AlGa2PAs2 (P1) was studied in r²SCAN (remark: doubtful: it includes the strain energy of another functional's geometry), where its Ga3PAs2–Al3PAs2 mixing energy (P3m1 endmembers as reference) equals 2.551 meV per atom.